Relaxed structures from a DFT study of Ta on Si's site at the C core of the basal 30° Shockley partial in SiC (P63mc)

They can include metastable forms and reference structures, such as a clean host or a free molecule. Learned potentials proposed many of the starting structures, and made any amorphous part.

The defect in the dipole's cell (C448Si447Ta, charge -1), relaxed in r2SCAN:
896
Lattice="19.1785 -20.1684 -0.681 18.2296 20.1684 0.7312 0 0 12.3107" pbc="T T T"
C 19.059 -2.837 0.15
Si 20.821 -2.201 0.126
C 15.412 -0.341 0.056
C 17.264 -17.958 0.197
Si 20.827 -17.332 0.202
C 20.901 -5.355 0.239
Si 19.108 -4.731 0.225
C 24.435 -2.8 0.182
Si 15.497 -2.229 0.18
Si 26.21 -2.137 0.195
C 15.548 -15.437 0.289
C 20.879 -15.441 0.254
Si 19.107 -14.81 0.264
C 19.136 -12.915 0.294
C 24.491 -12.918 0.318
Si 15.582 -12.291 0.327
Si 20.921 -12.289 0.294
C 15.592 -10.409 0.326
C 20.93 -10.398 0.304
Si 17.369 -9.776 0.303
Si 22.712 -9.761 0.325
C 17.365 -7.885 0.283
C 22.707 -7.86 0.317
Si 15.585 -7.267 0.299
Si 20.919 -7.245 0.283
C 15.571 -5.387 0.269
Si 13.79 -4.766 0.312
Si 24.475 -4.696 0.277
C 13.758 -2.884 0.266
C 13.803 -12.907 0.367
Si 26.281 -12.301 0.363
C 10.256 -10.393 0.433
C 26.284 -10.397 0.386
Si 12.036 -9.776 0.379
C 12.034 -7.898 0.361
Si 10.254 -7.283 0.427
Si 26.284 -7.211 0.392
C 10.25 -5.415 0.445
C 26.282 -5.299 0.358
Si 28.068 -9.766 0.451
C 28.066 -7.854 0.477
Si 8.469 -4.798 0.526
Si 29.896 -4.699 0.545
Si 10.208 -2.353 0.532
C 31.673 -5.351 0.599
C 8.449 -2.942 0.593
C 29.94 -2.802 0.605
C 3.217 -2.843 0.68
Si 5 -2.217 0.671
Si 31.753 -2.193 0.693
C 10.102 -0.583 0.789
C 5.067 -0.321 0.764
C 31.878 -0.298 0.841
Si 3.32 0.314 0.785
Si 8.561 0.261 0.805
Si 35.417 0.32 0.844
Si 30.141 0.343 0.913
C 3.414 2.206 0.882
C 8.792 2.153 1.015
C 30.2 2.241 1.028
Si 7.015 2.809 0.957
Si 33.735 2.844 0.965
C 7.066 4.705 1.003
Si 5.287 5.348 0.972
Si 28.478 2.971 1.144
Si 10.683 5.3 1.119
Si 32.014 5.373 1.072
C 10.685 7.216 1.123
C 12.488 4.681 1.241
C 28.488 4.826 1.165
Si 26.708 5.42 1.242
C 26.706 7.296 1.235
Si 12.469 7.852 1.201
Si 28.486 7.904 1.176
C 12.462 9.754 1.214
Si 24.926 10.401 1.234
C 24.929 12.281 1.233
Si 12.472 12.922 1.249
C 24.999 2.252 1.314
Si 12.508 2.774 1.333
C 17.864 4.723 1.349
C 23.182 4.752 1.32
Si 16.072 5.343 1.315
Si 21.403 5.372 1.338
C 16.05 7.243 1.277
C 21.383 7.264 1.308
Si 17.825 7.873 1.3
Si 23.152 7.897 1.286
C 17.817 9.763 1.293
C 23.148 9.776 1.271
Si 14.247 10.388 1.26
Si 19.596 10.398 1.295
C 14.252 12.29 1.284
C 19.603 12.292 1.307
Si 17.827 12.914 1.313
Si 23.16 12.911 1.28
C 17.852 14.804 1.347
C 23.175 14.793 1.314
Si 16.081 15.437 1.344
Si 21.412 15.433 1.349
Si 25.075 0.352 1.435
C 14.329 2.173 1.398
C 19.708 2.214 1.42
Si 17.916 2.832 1.414
Si 23.224 2.864 1.368
C 16.13 17.333 1.406
Si 17.921 17.963 1.426
C 23.347 -0.298 1.521
Si 19.811 0.318 1.525
C 17.997 19.858 1.504
C 18.068 -0.326 1.559
Si 14.455 0.262 1.566
C 19.922 -17.959 1.728
Si 18.16 -17.33 1.745
C 16.405 -2.855 1.722
C 21.735 -2.824 1.689
Si 18.155 -2.214 1.676
Si 23.504 -2.182 1.685
C 12.737 -0.425 1.676
C 18.209 -15.44 1.798
Si 16.442 -14.807 1.827
Si 21.781 -14.81 1.804
C 21.811 -12.912 1.832
Si 18.248 -12.292 1.837
C 18.259 -10.405 1.841
Si 20.037 -9.769 1.839
C 14.703 -7.896 1.848
C 20.033 -7.874 1.824
Si 18.25 -7.256 1.815
C 18.232 -5.37 1.777
C 23.584 -5.335 1.818
Si 16.446 -4.746 1.789
Si 21.785 -4.719 1.772
C 27.208 -2.721 1.815
Si 12.85 -2.271 1.816
C 16.467 -12.916 1.857
Si 12.922 -12.278 1.917
Si 23.599 -12.29 1.855
C 12.927 -10.403 1.91
C 23.606 -10.393 1.871
Si 14.704 -9.779 1.869
Si 25.391 -9.757 1.915
C 25.387 -7.846 1.921
Si 12.923 -7.283 1.888
Si 23.598 -7.23 1.861
C 12.915 -5.413 1.873
Si 27.192 -4.654 1.904
Si 9.363 -9.776 1.982
C 9.361 -7.904 1.972
Si 7.587 -7.282 2.038
Si 28.965 -7.224 2.034
Si 11.136 -4.806 1.982
C 11.115 -2.943 2.033
C 7.589 -5.414 2.072
C 28.976 -5.318 2.052
Si 5.833 -4.751 2.126
Si 29.052 -2.16 2.145
Si 32.581 -4.724 2.163
C 5.851 -2.862 2.195
C 32.631 -2.826 2.231
Si 7.628 -2.25 2.164
Si 2.346 -2.208 2.23
Si 34.43 -2.202 2.272
C 7.664 -0.353 2.315
C 2.412 -0.312 2.307
Si 0.661 0.318 2.325
Si 5.943 0.299 2.337
Si 27.636 0.55 2.348
C 34.517 -0.307 2.372
Si 32.76 0.328 2.406
Si 4.321 2.831 2.443
C 29.273 -0.294 2.457
C 6.087 2.192 2.464
C 32.841 2.218 2.5
C 4.377 4.723 2.495
Si 9.76 2.725 2.62
Si 31.089 2.86 2.569
C 9.782 4.649 2.627
C 31.122 4.748 2.617
Si 7.991 5.313 2.563
C 8.002 7.227 2.586
C 27.619 2.368 2.706
Si 29.367 5.417 2.697
C 29.374 7.293 2.707
Si 9.788 7.85 2.652
C 9.784 9.758 2.679
Si 11.567 10.392 2.744
Si 25.851 2.918 2.824
C 25.826 4.79 2.799
Si 13.39 5.322 2.785
Si 24.052 5.397 2.844
C 13.372 7.228 2.752
C 18.72 7.253 2.845
C 24.041 7.281 2.822
Si 15.151 7.862 2.804
Si 20.492 7.883 2.845
Si 25.815 7.903 2.781
C 15.142 9.757 2.805
C 20.485 9.769 2.833
C 25.813 9.776 2.766
Si 16.924 10.392 2.829
Si 22.262 10.403 2.815
C 11.569 12.3 2.772
C 16.931 12.289 2.847
C 22.268 12.291 2.821
Si 15.152 12.913 2.833
Si 20.496 12.915 2.847
C 11.592 2.114 2.86
C 22.359 2.229 2.926
Si 15.232 2.81 2.926
Si 20.578 2.846 2.945
C 15.187 4.706 2.852
C 20.527 4.735 2.888
Si 18.743 5.358 2.881
C 15.178 14.806 2.867
C 20.516 14.801 2.881
Si 18.749 15.435 2.896
C 26.056 -0.248 2.989
Si 22.45 0.334 3.04
C 17.039 2.202 2.96
C 18.791 17.329 2.955
C 15.428 -0.343 3.111
C 20.708 -0.313 3.083
Si 17.16 0.304 3.075
C 19.06 -2.838 3.23
Si 20.82 -2.201 3.206
Si 11.772 0.201 3.206
C 17.263 -17.958 3.274
Si 20.823 -17.33 3.281
C 20.877 -15.439 3.333
Si 19.106 -14.809 3.342
C 15.576 -5.39 3.345
C 20.901 -5.356 3.318
Si 19.109 -4.732 3.304
C 13.769 -2.898 3.338
C 24.452 -2.788 3.258
Si 15.503 -2.231 3.25
Si 26.238 -2.118 3.279
C 15.548 -15.436 3.366
C 13.803 -12.907 3.445
C 19.136 -12.914 3.372
C 24.494 -12.92 3.395
Si 15.583 -12.292 3.404
Si 20.92 -12.289 3.372
C 15.593 -10.411 3.403
C 20.93 -10.398 3.382
Si 17.369 -9.776 3.381
Si 22.712 -9.763 3.403
C 12.034 -7.905 3.439
C 17.367 -7.887 3.361
C 22.706 -7.862 3.396
Si 15.588 -7.27 3.377
Si 20.919 -7.246 3.362
C 26.284 -5.299 3.434
Si 13.795 -4.777 3.389
Si 24.481 -4.69 3.354
C 10.254 -10.394 3.513
C 26.285 -10.401 3.463
Si 12.036 -9.781 3.457
Si 28.069 -9.767 3.528
Si 10.25 -7.301 3.503
Si 26.285 -7.211 3.469
C 10.245 -5.443 3.52
C 28.066 -7.854 3.554
Si 8.477 -4.796 3.603
Si 29.894 -4.701 3.627
Si 10.236 -2.339 3.616
C 31.672 -5.351 3.677
C 8.47 -2.923 3.671
C 29.936 -2.804 3.695
Si 4.984 -2.219 3.749
C 3.207 -2.846 3.757
Si 31.748 -2.188 3.778
C 5.029 -0.324 3.844
C 31.858 -0.295 3.937
Si 3.298 0.315 3.864
Si 8.566 0.251 3.876
Si 35.418 0.32 3.922
Si 30.101 0.351 4.008
C 3.408 2.207 3.962
Si 7.023 2.802 4.033
Si 33.735 2.844 4.043
Si 5.292 5.345 4.048
C 10.204 -0.522 4.143
C 8.799 2.135 4.094
C 30.203 2.239 4.112
C 7.073 4.698 4.081
Si 32.015 5.372 4.15
Si 7.107 7.862 4.12
Si 28.473 2.927 4.23
C 28.484 4.801 4.247
Si 10.695 5.293 4.192
C 10.688 7.212 4.198
C 12.498 4.679 4.31
Si 26.71 5.414 4.32
C 26.707 7.293 4.313
Si 12.47 7.85 4.276
Si 28.484 7.905 4.255
C 12.463 9.753 4.29
C 23.147 9.775 4.349
Si 14.247 10.387 4.338
Si 24.925 10.398 4.314
C 24.927 12.277 4.316
Si 12.472 12.922 4.327
C 24.999 2.261 4.389
Si 12.531 2.775 4.391
Si 23.224 2.865 4.443
C 17.864 4.723 4.426
C 23.181 4.753 4.397
Si 16.073 5.342 4.391
Si 21.402 5.372 4.416
C 16.05 7.242 4.353
C 21.382 7.264 4.386
Si 17.826 7.873 4.378
Si 23.151 7.896 4.363
C 17.817 9.763 4.37
Si 19.596 10.398 4.373
C 14.252 12.29 4.361
C 19.603 12.291 4.385
Si 17.828 12.914 4.391
Si 23.158 12.909 4.359
C 17.852 14.803 4.425
C 23.17 14.79 4.393
Si 16.081 15.437 4.422
Si 21.408 15.431 4.427
Si 25.115 0.369 4.496
C 14.358 2.183 4.472
C 19.708 2.214 4.498
Si 17.916 2.831 4.49
C 16.13 17.332 4.484
Si 17.92 17.963 4.505
C 18.061 -0.324 4.639
C 23.368 -0.289 4.582
Si 14.537 0.283 4.626
Si 19.807 0.318 4.604
C 17.996 19.858 4.584
C 12.845 -0.379 4.696
C 19.922 -17.959 4.807
Si 18.16 -17.33 4.823
Si 21.787 -4.717 4.849
C 16.402 -2.852 4.8
C 21.74 -2.821 4.764
Si 18.154 -2.213 4.754
Si 23.509 -2.174 4.758
C 18.208 -15.441 4.876
Si 16.441 -14.807 4.906
Si 21.783 -14.811 4.881
C 16.467 -12.915 4.936
C 21.812 -12.913 4.91
Si 18.248 -12.292 4.916
Si 23.602 -12.293 4.932
C 18.259 -10.405 4.92
C 23.608 -10.395 4.949
Si 14.707 -9.782 4.947
Si 20.037 -9.769 4.918
C 14.708 -7.902 4.926
C 20.032 -7.874 4.902
Si 18.249 -7.256 4.894
Si 23.598 -7.23 4.937
C 12.931 -5.433 4.948
C 18.231 -5.37 4.855
C 23.586 -5.335 4.892
Si 16.445 -4.744 4.867
C 27.199 -2.731 4.896
Si 12.881 -2.271 4.868
Si 12.922 -12.278 4.995
C 12.928 -10.403 4.989
Si 25.392 -9.759 4.992
C 25.388 -7.846 4.998
Si 12.93 -7.295 4.965
Si 11.157 -4.844 5.035
Si 27.19 -4.658 4.982
C 11.172 -3.017 5.046
Si 9.363 -9.775 5.063
C 9.362 -7.901 5.057
Si 7.588 -7.277 5.117
Si 28.965 -7.226 5.112
C 7.59 -5.406 5.147
C 28.974 -5.322 5.131
Si 5.83 -4.754 5.202
Si 32.583 -4.725 5.24
Si 7.606 -2.25 5.23
Si 29.023 -2.149 5.224
C 5.841 -2.868 5.266
C 32.636 -2.829 5.307
Si 2.347 -2.208 5.312
Si 34.433 -2.202 5.349
C 7.606 -0.358 5.343
C 2.413 -0.313 5.395
C 34.524 -0.308 5.448
Si 0.661 0.318 5.409
Si 5.918 0.301 5.399
C 29.162 -0.264 5.518
Si 32.772 0.329 5.476
C 6.091 2.19 5.539
Si 4.324 2.832 5.521
C 32.845 2.219 5.577
Si 31.093 2.862 5.643
C 4.38 4.723 5.572
Si 7.999 5.309 5.639
Si 9.796 2.732 5.684
C 9.793 4.652 5.7
C 31.123 4.749 5.695
C 8.005 7.224 5.664
Si 9.79 7.848 5.729
C 27.59 2.372 5.78
Si 29.369 5.42 5.766
C 13.372 7.229 5.828
C 29.375 7.294 5.782
C 9.785 9.757 5.756
C 25.813 9.776 5.844
Si 11.568 10.392 5.821
C 11.569 12.3 5.85
C 10.246 -0.518 5.909
C 11.64 2.151 5.925
Si 25.836 2.928 5.899
C 15.189 4.71 5.931
C 25.82 4.797 5.878
Si 13.391 5.323 5.859
Si 24.049 5.4 5.922
C 18.72 7.253 5.923
C 24.039 7.283 5.9
Si 15.152 7.862 5.881
Si 20.492 7.883 5.923
Si 25.815 7.903 5.858
C 15.142 9.757 5.882
C 20.485 9.769 5.911
Si 16.924 10.392 5.907
Si 22.262 10.403 5.894
C 16.931 12.289 5.924
C 22.267 12.291 5.901
Si 15.153 12.913 5.911
Si 20.496 12.915 5.926
C 15.179 14.805 5.944
C 25.95 -0.285 6.045
C 17.042 2.203 6.041
C 22.363 2.229 6.003
Si 15.239 2.817 6.006
Si 20.579 2.846 6.022
C 20.528 4.735 5.966
Si 18.744 5.358 5.959
C 20.516 14.801 5.961
Si 18.749 15.435 5.976
C 18.791 17.33 6.036
Si 11.885 0.256 6.145
Si 22.463 0.335 6.109
Si 27.59 0.554 6.143
C 15.421 -0.337 6.202
C 20.717 -0.313 6.157
Si 17.16 0.306 6.162
C 19.062 -2.837 6.306
C 24.435 -2.8 6.337
Si 15.503 -2.226 6.331
Si 20.823 -2.201 6.282
C 17.263 -17.958 6.354
Si 20.828 -17.333 6.359
C 15.547 -15.437 6.445
C 20.88 -15.442 6.41
Si 19.108 -14.81 6.419
C 19.137 -12.915 6.449
Si 20.921 -12.29 6.45
C 17.365 -7.884 6.44
Si 20.92 -7.245 6.439
C 15.57 -5.384 6.424
C 20.902 -5.355 6.395
Si 19.11 -4.731 6.381
Si 24.475 -4.696 6.432
C 13.76 -2.876 6.415
Si 26.21 -2.137 6.351
C 13.803 -12.907 6.524
C 24.497 -12.925 6.472
Si 15.582 -12.291 6.484
C 15.592 -10.409 6.483
C 20.931 -10.399 6.46
C 26.285 -10.401 6.54
Si 12.035 -9.778 6.536
Si 17.368 -9.775 6.459
Si 22.712 -9.762 6.48
C 12.032 -7.901 6.516
C 22.707 -7.861 6.473
Si 15.584 -7.266 6.454
Si 26.285 -7.211 6.547
C 26.282 -5.299 6.513
Si 13.789 -4.764 6.464
Si 10.263 -2.317 6.518
C 10.255 -10.394 6.592
Si 28.069 -9.767 6.605
C 28.066 -7.854 6.632
Si 10.253 -7.286 6.585
C 10.252 -5.418 6.595
Si 8.485 -4.779 6.673
Si 29.896 -4.699 6.7
C 8.493 -2.903 6.721
C 31.673 -5.351 6.754
C 3.217 -2.844 6.837
C 29.94 -2.802 6.761
Si 4.999 -2.218 6.83
Si 31.753 -2.193 6.849
Si 8.671 0.241 6.786
C 5.058 -0.325 6.931
C 31.878 -0.298 6.997
Si 3.316 0.313 6.95
Si 35.415 0.32 7.003
C 3.415 2.204 7.039
Si 30.141 0.343 7.068
Si 7.048 2.785 7.103
Si 33.735 2.844 7.122
Si 5.299 5.338 7.124
C 8.847 2.116 7.151
C 30.2 2.241 7.183
C 7.085 4.687 7.155
Si 32.013 5.373 7.229
Si 7.109 7.861 7.197
Si 28.478 2.971 7.299
C 28.488 4.826 7.321
Si 10.696 5.297 7.271
C 10.687 7.215 7.276
Si 28.485 7.904 7.334
C 12.5 4.692 7.391
Si 26.708 5.42 7.398
C 16.051 7.244 7.432
C 26.706 7.296 7.391
Si 12.471 7.853 7.353
Si 23.152 7.897 7.442
C 12.463 9.755 7.367
C 17.817 9.764 7.448
C 23.149 9.776 7.428
Si 14.248 10.388 7.415
Si 24.926 10.402 7.392
C 14.253 12.29 7.439
C 24.929 12.282 7.394
Si 12.472 12.922 7.404
Si 23.16 12.911 7.438
C 24.999 2.252 7.47
Si 12.535 2.793 7.47
Si 23.223 2.864 7.524
C 17.864 4.724 7.504
C 23.181 4.752 7.476
Si 16.074 5.345 7.47
Si 21.402 5.372 7.494
C 21.382 7.264 7.464
Si 17.826 7.873 7.456
Si 19.596 10.398 7.451
C 19.602 12.291 7.463
Si 17.827 12.914 7.469
C 17.851 14.803 7.504
C 23.175 14.793 7.474
Si 16.081 15.437 7.5
Si 21.412 15.432 7.506
Si 25.075 0.352 7.591
C 14.354 2.19 7.55
C 19.71 2.215 7.575
Si 17.918 2.833 7.57
C 16.129 17.332 7.563
Si 17.919 17.963 7.584
C 12.733 -0.353 7.744
C 18.073 -0.324 7.711
C 23.347 -0.298 7.678
Si 14.488 0.292 7.706
Si 19.814 0.318 7.679
C 17.994 19.858 7.666
C 21.736 -2.824 7.845
Si 18.157 -2.213 7.831
Si 23.504 -2.182 7.841
C 19.924 -17.96 7.884
Si 18.162 -17.33 7.901
C 18.231 -5.369 7.932
Si 16.445 -4.744 7.944
Si 21.785 -4.719 7.928
C 16.405 -2.853 7.875
Si 12.85 -2.24 7.942
C 18.21 -15.441 7.953
Si 16.442 -14.807 7.983
Si 21.787 -14.815 7.957
C 16.468 -12.916 8.014
C 21.814 -12.915 7.986
Si 18.249 -12.292 7.993
Si 23.602 -12.293 8.008
C 18.259 -10.405 7.997
C 23.607 -10.395 8.025
Si 14.702 -9.775 8.025
Si 20.037 -9.769 7.995
C 14.697 -7.888 8.003
C 20.032 -7.874 7.979
Si 12.914 -7.271 8.04
Si 18.249 -7.256 7.971
Si 23.598 -7.23 8.016
C 12.901 -5.394 8.02
C 23.585 -5.334 7.973
C 27.208 -2.721 7.971
Si 12.921 -12.276 8.074
C 12.926 -10.401 8.067
Si 9.364 -9.77 8.14
Si 25.391 -9.758 8.068
C 9.364 -7.893 8.133
C 25.388 -7.846 8.075
Si 11.126 -4.751 8.111
Si 27.192 -4.654 8.059
C 11.094 -2.845 8.119
Si 7.593 -7.267 8.194
Si 28.965 -7.224 8.189
C 7.604 -5.391 8.224
C 28.976 -5.318 8.207
Si 5.844 -4.743 8.279
Si 32.581 -4.724 8.318
C 5.88 -2.853 8.341
Si 7.671 -2.24 8.304
Si 29.052 -2.16 8.301
C 32.63 -2.826 8.387
Si 2.35 -2.208 8.388
Si 34.429 -2.203 8.428
C 7.8 -0.353 8.386
C 2.418 -0.313 8.47
C 34.515 -0.307 8.529
Si 0.665 0.318 8.485
Si 6.024 0.29 8.455
Si 27.635 0.55 8.504
C 29.273 -0.294 8.613
Si 32.759 0.328 8.563
C 6.115 2.181 8.609
Si 4.339 2.821 8.593
C 4.386 4.716 8.647
C 32.841 2.217 8.655
Si 31.089 2.86 8.725
Si 7.997 5.31 8.717
C 8.004 7.226 8.742
Si 9.791 2.724 8.768
C 9.79 4.651 8.777
C 31.121 4.748 8.773
Si 9.789 7.852 8.805
C 9.785 9.758 8.833
C 27.619 2.368 8.862
Si 13.392 5.337 8.935
Si 29.367 5.418 8.853
C 13.374 7.238 8.906
C 29.374 7.293 8.864
Si 25.816 7.905 8.936
C 25.815 9.778 8.922
Si 11.568 10.392 8.898
C 11.569 12.301 8.928
C 11.637 2.158 8.997
Si 25.851 2.918 8.98
C 15.188 4.713 9.01
C 20.526 4.735 9.044
C 25.826 4.79 8.954
Si 18.742 5.358 9.038
Si 24.053 5.397 9
C 18.719 7.254 9.002
C 24.042 7.282 8.978
Si 15.153 7.865 8.959
Si 20.492 7.884 9.001
C 15.143 9.759 8.96
C 20.485 9.77 8.988
Si 16.925 10.393 8.985
Si 22.261 10.404 8.971
C 16.931 12.29 9.002
C 22.267 12.292 8.978
Si 15.152 12.914 8.989
Si 20.496 12.916 9.004
C 15.177 14.806 9.022
C 20.517 14.802 9.038
C 26.056 -0.248 9.145
C 17.041 2.204 9.118
C 22.358 2.229 9.082
Si 15.236 2.818 9.087
Si 20.577 2.846 9.101
Si 18.75 15.436 9.053
C 18.794 17.33 9.112
C 20.706 -0.313 9.239
Si 17.163 0.306 9.224
Si 22.449 0.334 9.197
C 15.43 -0.337 9.252
Si 11.853 0.253 9.285
C 17.264 -17.958 9.43
Si 20.832 -17.334 9.434
C 19.058 -2.837 9.386
C 24.451 -2.788 9.414
Si 15.497 -2.229 9.399
Si 20.819 -2.2 9.362
Si 26.237 -2.118 9.435
C 15.548 -15.437 9.521
C 20.882 -15.443 9.486
Si 19.109 -14.811 9.496
C 19.137 -12.916 9.526
C 24.493 -12.919 9.549
Si 20.922 -12.29 9.527
C 20.931 -10.399 9.536
Si 17.369 -9.775 9.536
C 17.365 -7.885 9.516
Si 15.585 -7.267 9.531
Si 20.919 -7.245 9.517
C 15.571 -5.388 9.499
C 20.9 -5.355 9.474
Si 13.79 -4.771 9.532
Si 19.108 -4.731 9.459
Si 24.481 -4.69 9.509
C 13.759 -2.9 9.467
C 13.804 -12.906 9.601
Si 15.582 -12.29 9.56
Si 26.282 -12.302 9.592
C 15.591 -10.407 9.558
C 26.284 -10.398 9.616
Si 12.035 -9.772 9.613
Si 22.712 -9.763 9.557
C 12.033 -7.892 9.594
C 22.706 -7.862 9.55
Si 26.285 -7.211 9.624
C 26.284 -5.299 9.589
C 10.256 -10.39 9.668
Si 28.069 -9.766 9.682
C 28.067 -7.854 9.709
Si 10.257 -7.27 9.656
C 10.259 -5.395 9.67
C 31.672 -5.351 9.833
Si 8.492 -4.761 9.761
Si 29.894 -4.701 9.783
C 8.503 -2.881 9.829
Si 10.268 -2.232 9.759
C 3.225 -2.841 9.91
C 29.936 -2.804 9.851
Si 5.011 -2.216 9.899
Si 31.747 -2.188 9.933
C 10.338 -0.409 9.993
C 5.093 -0.322 9.979
Si 3.336 0.312 10.011
Si 8.675 0.269 10.014
C 31.857 -0.295 10.093
Si 35.419 0.32 10.078
C 3.422 2.203 10.113
Si 30.1 0.351 10.163
C 8.807 2.163 10.24
Si 7.03 2.805 10.181
Si 33.735 2.844 10.198
C 7.071 4.704 10.233
Si 5.292 5.346 10.201
C 30.202 2.239 10.267
Si 10.687 5.307 10.347
Si 32.015 5.373 10.305
Si 28.473 2.927 10.386
C 28.484 4.802 10.402
C 10.684 7.221 10.353
Si 12.47 7.853 10.432
Si 28.485 7.907 10.41
C 12.463 9.755 10.447
C 24.999 2.261 10.544
Si 12.524 2.821 10.524
C 12.498 4.711 10.462
Si 26.71 5.415 10.476
C 16.049 7.243 10.511
C 21.383 7.264 10.541
C 26.708 7.294 10.468
Si 17.825 7.873 10.534
Si 23.152 7.898 10.519
C 17.817 9.764 10.526
C 23.149 9.777 10.504
Si 14.247 10.388 10.493
Si 19.596 10.398 10.529
Si 24.926 10.403 10.467
C 14.252 12.29 10.517
C 19.603 12.292 10.541
C 24.929 12.283 10.466
Si 12.472 12.922 10.482
Si 17.827 12.914 10.547
Si 23.16 12.914 10.513
C 23.177 14.796 10.546
C 14.346 2.188 10.632
Si 17.914 2.832 10.65
Si 23.224 2.866 10.599
C 17.862 4.723 10.583
C 23.181 4.754 10.553
Si 16.071 5.344 10.55
Si 21.403 5.372 10.571
C 17.852 14.804 10.581
Si 16.081 15.437 10.577
Si 21.414 15.434 10.581
C 16.131 17.332 10.639
C 12.903 -0.444 10.736
C 23.367 -0.289 10.738
Si 25.115 0.369 10.651
C 19.706 2.214 10.655
Si 17.921 17.963 10.66
C 17.997 19.858 10.74
C 18.053 -0.323 10.795
Si 14.544 0.278 10.785
Si 19.802 0.317 10.76
C 21.739 -2.821 10.919
Si 18.148 -2.212 10.909
Si 23.508 -2.174 10.913
C 19.926 -17.96 10.96
Si 18.162 -17.331 10.977
C 18.21 -15.441 11.03
Si 21.783 -14.812 11.036
Si 18.248 -7.256 11.048
C 18.228 -5.369 11.01
C 23.585 -5.335 11.047
Si 16.44 -4.744 11.022
Si 21.786 -4.717 11.004
C 16.393 -2.851 10.954
Si 12.889 -2.277 11.017
Si 16.442 -14.807 11.06
C 16.467 -12.915 11.09
C 21.812 -12.913 11.065
Si 12.922 -12.275 11.15
Si 18.249 -12.292 11.07
Si 23.6 -12.29 11.086
C 12.927 -10.4 11.143
C 18.259 -10.405 11.074
C 23.607 -10.393 11.103
Si 14.704 -9.777 11.102
Si 20.037 -9.769 11.072
Si 25.391 -9.757 11.147
C 14.702 -7.894 11.081
C 20.032 -7.874 11.057
Si 12.923 -7.277 11.12
Si 23.598 -7.23 11.092
C 12.919 -5.407 11.102
Si 27.189 -4.658 11.137
C 27.199 -2.731 11.052
Si 9.366 -9.768 11.215
C 9.366 -7.889 11.205
C 25.388 -7.845 11.153
Si 11.145 -4.787 11.205
C 11.139 -2.924 11.249
Si 7.59 -7.272 11.266
Si 28.965 -7.225 11.267
C 7.595 -5.403 11.294
C 28.974 -5.322 11.286
Si 5.838 -4.746 11.356
Si 32.583 -4.725 11.395
C 5.86 -2.858 11.422
Si 7.637 -2.236 11.395
Si 29.022 -2.149 11.38
C 32.636 -2.829 11.462
Si 2.355 -2.207 11.462
Si 34.432 -2.202 11.504
C 2.43 -0.312 11.538
C 7.695 -0.343 11.51
Si 5.973 0.3 11.548
C 34.523 -0.308 11.602
Si 0.671 0.317 11.558
Si 32.771 0.329 11.631
C 29.161 -0.264 11.673
C 6.097 2.193 11.69
C 32.845 2.219 11.732
Si 4.329 2.829 11.673
C 4.38 4.723 11.726
Si 9.716 2.792 11.84
Si 31.093 2.862 11.798
C 31.123 4.749 11.849
Si 7.977 5.333 11.795
C 7.994 7.24 11.82
C 27.59 2.372 11.935
C 9.759 4.692 11.857
Si 29.369 5.42 11.921
C 29.375 7.295 11.937
Si 9.786 7.853 11.885
C 9.784 9.759 11.912
C 11.549 2.289 12.044
C 25.82 4.797 12.033
Si 13.387 5.324 12.02
C 13.37 7.23 11.988
Si 15.15 7.862 12.038
Si 25.816 7.906 12.013
C 15.142 9.757 12.038
C 25.816 9.779 11.998
Si 11.567 10.392 11.977
Si 22.262 10.404 12.048
C 11.569 12.3 12.006
Si 25.837 2.929 12.054
C 15.184 4.708 12.091
C 20.528 4.735 12.121
Si 18.743 5.358 12.115
Si 24.049 5.401 12.077
C 18.72 7.254 12.079
C 24.041 7.284 12.055
Si 20.492 7.884 12.078
C 20.485 9.77 12.066
Si 16.924 10.392 12.062
C 16.931 12.289 12.08
C 22.268 12.292 12.054
Si 15.153 12.913 12.066
Si 20.496 12.916 12.08
C 15.178 14.805 12.1
C 20.518 14.803 12.114
Si 18.751 15.436 12.13
C 25.95 -0.285 12.2
Ta 11.555 0.245 12.184
C 17.034 2.202 12.199
C 22.362 2.229 12.159
Si 15.226 2.812 12.168
Si 20.579 2.845 12.178
C 18.796 17.331 12.188
C 20.714 -0.313 12.312
Si 17.151 0.305 12.323
Si 22.46 0.334 12.264
Si 27.59 0.554 12.298
